Simulation summary

CsMn$_{3}$O$_{4}$ (P-62c) by r2SCAN+U -> D$_{calc}$ 4.12 g/cm^3, N(E$_{F}$) 0.35 per eV per atom
NaH2P3O6F6 (C2/c) by r2SCAN+rVV10 -> D$_{calc}$ 2.08 g/cm^3, energy of cohesion 4.54 eV/atom
Au$_{2}$Sn$_{4}$P$_{3}$ (R-3m) by DFT (r2SCAN) -> net spin moment 0.00 Bohr magnetons per atom
ZnThN$_{2}$ (Pna2$_{1}$) by DFT (r2SCAN) -> D$_{calc}$ 8.59 g/cm^3, formation energy with respect to competing phases 146 meV/atom, energy of cohesion 5.23 eV/atom
AsHF$_{6}$ (P-1) by r2SCAN+D4 -> atomic volume 11.9 A^3/atom
AgCuBr$_{4}$ (P-1) by r2SCAN+rVV10 (remark: the magnetic order is undecided) -> maximum on-site magnetic moment 0.46 Bohr magnetons, volume magnetization μ$_{0M}$ 0.02 T, energy advantage of parallel spin alignment over the best alternative arrangement -3 meV per magnetic atom
Ni$_{2}$SnS$_{4}$ (Cmmm), element: Ni by PBEsol+U+V -> average linear-response Hubbard U 6.96 eV, average metal–ligand intersite Hubbard V from linear response 0.46 eV, d character of the VBM (PBEsol+U+V) 5 %
RbLi4Br5 (P21) by r2SCAN+rVV10 -> D$_{calc}$ 3.07 g/cm^3
Lu3ScO6 (R-3) by hybrid DFT (HSE06) -> net spin moment 0.00 Bohr magnetons per atom
HoMn2Si2 (I4/mmm) by DFT (r2SCAN) -> D$_{calc}$ 7.05 g/cm^3, formation energy with respect to competing phases -56 meV/atom, N(E$_{F}$) 0.37 per eV per atom
Ca$_{4}$Ni$_{3}$B$_{4}$N$_{4}$ (P-42m) by DFT-PBE -> D$_{calc}$ 3.78 g/cm^3, formation energy with respect to competing phases 68 meV/atom, energy of cohesion 5.35 eV/atom, N(E$_{F}$) 0.10 per eV per atom
CuCr2S4 (Cmmm) by DFT-PBE -> theoretical E$_{g}$ 0.00 eV [experiment: CuCr2S4 (spinel, Fd-3m): band gap 0 eV (metallic, no gap)]